{"formula": "Zr6Cu7Zn16", "sg": "Fm-3m", "xc": "DFT-r2SCAN", "plasma frequency [eV]": 2.39, "rms Fermi velocity [×10⁵ m/s]": 2.81, "resistivity times mean free path [×10⁻¹⁶ Ω m²]": 30.0}
{"formula": "LiScIrSb", "sg": "F-43m", "xc": "DFT-r2SCAN", "volume [Å³/atom]": 16}